Simulation summary

When a Cu dopant on a Ga site (CuGa) in zincblende gallium monophosphide (F$\bar{4}$3m) is calculated with r²SCAN, the Bader charge of the Cu atom in charge state -1 is 0.32 e and the Bader charge of the Cu atom in charge state -2 is 0.26 e. We ran r2SCAN+rVV10 on a Cu dopant on an As site (CuAs) in diarsenic triselenide (C2/m) (4i Wyckoff site, 6 Se neighbours, mean distance 2.68 Å) and found that its Bader charge of the Cu atom in charge state +2 is 0.43 e, its Bader charge of the Cu atom in charge state -1 is 0.52 e, its Bader charge of the Cu atom in charge state -2 is 0.41 e and its Bader charge of the Cu atom in charge state -4 is 0.40 e. We ran r²SCAN on the Cu interstitial (Cu$_\text{i}$) in cubic gallium monoarsenide and found that its Bader charge of the Cu atom in charge state +1 is 0.21 e. When the added Cu atom (originally bonded to 3 Cu) carrying 1 Cl on Cu(111) with an adatom (1.37 nm² cell) is calculated with r2SCAN+rVV10, the q$_{Bader}$(Cu) is 0.28 e, the Δz(Cu), outward positive is -0.04 angstrom, the shortest Cu–surface bond length is 2.34 angstrom and the number of bonds still linking the Cu atom to the surface is 3.